First-principles data

Mg3AgGa12 (space group P4/mmm) by r2SCAN meta-GGA → formation energy 0.00 eV/atom
Y2Pt5B (space group Cm) by r2SCAN meta-GGA → formation energy -1.03 eV/atom
C11H15N5O3S (space group P21) by r2SCAN+rVV10 → formation energy -0.21 eV/atom
PdRuF6 (space group P-31c) by r2SCAN meta-GGA → formation energy -1.78 eV/atom
YMgAgZn (space group F-43m) by r2SCAN meta-GGA → formation energy -0.33 eV/atom
Ca2Rh2Sn3 (space group C2/m) by r2SCAN meta-GGA → formation energy -0.68 eV/atom
Zn3Al2Cr12Se24 (space group I-4m2) by r2SCAN meta-GGA → formation energy -0.88 eV/atom
Rb4CdU3O12 (space group Im-3m) by r2SCAN meta-GGA → formation energy -2.82 eV/atom
Ba2Ga5Al3 (space group P-4m2) by r2SCAN meta-GGA → formation energy -0.42 eV/atom
YPt2GaGe (space group P4/nmm) by r2SCAN meta-GGA → formation energy -0.97 eV/atom
K3Tl3CdI8 (space group R-3m) by r2SCAN+rVV10 → formation energy -1.07 eV/atom
RbSiHSe3 (space group C2/m) by r2SCAN+rVV10 → formation energy -0.71 eV/atom
Li2BiS3 (space group P-1) by r2SCAN meta-GGA → formation energy -0.90 eV/atom
C10H16O2 (space group P21) by r2SCAN+rVV10 → formation energy -0.23 eV/atom
PdCuAgAu (space group P4mm) by r2SCAN meta-GGA → formation energy -0.10 eV/atom
Al4Pu4O11 (space group Pm) by r2SCAN meta-GGA → formation energy -3.27 eV/atom
Sc4TaIr5 (space group P4/mmm) by r2SCAN meta-GGA → formation energy -0.96 eV/atom
RaSrCu2O4 (space group P4/mmm) by r2SCAN meta-GGA → formation energy -1.79 eV/atom
Ag7PS6 (space group P213) by r2SCAN meta-GGA → formation energy -0.22 eV/atom
AuGaSn (space group P-1) by r2SCAN meta-GGA → formation energy -0.10 eV/atom
SrPdSn4 (space group Cmcm) by r2SCAN meta-GGA → formation energy -0.43 eV/atom
Hf3Si2 (space group P4/mbm) by r2SCAN meta-GGA → formation energy -0.84 eV/atom
Sc5GeO5 (space group C2/m) by r2SCAN meta-GGA → formation energy -2.71 eV/atom
C7H18N2O6 (space group P21) by r2SCAN+rVV10 → formation energy -0.56 eV/atom
Fr3PtO4 (space group I4/mmm) by r2SCAN meta-GGA → formation energy -1.14 eV/atom
ScZr (space group Pnma) by r2SCAN meta-GGA → formation energy 0.01 eV/atom
K3LaEr2S6 (space group C2/m) by r2SCAN+rVV10 → formation energy -2.20 eV/atom
Sc3ZrSi8 (space group Pmm2) by r2SCAN meta-GGA → formation energy -0.55 eV/atom
Y3Sc3IrSi2 (space group P-62m) by r2SCAN meta-GGA → formation energy -0.78 eV/atom
NdMnSi2 (space group Cmcm) by r2SCAN meta-GGA → formation energy -0.65 eV/atom
Cs3BaPb2Cl9 (space group P-3m1) by r2SCAN+rVV10 → formation energy -2.08 eV/atom
Sr4GaGe3 (space group Pmm2) by r2SCAN meta-GGA → formation energy -0.69 eV/atom